Calculated properties

TiWAlC (space group #164)
functional: rSCAN
remark: doubtful: it includes the strain energy of another functional's geometry
E_f: -0.45 eV/atom